[DFT-r2SCAN] Al₃AsInSb₃ [Cm] (remark: without LO-TO splitting): highest Γ-point phonon frequency = 345 cm⁻¹
[r2SCAN0] magnesium gallate [Cmcm], on the lattice of MgAl2O4: computed bandgap = 7.3 eV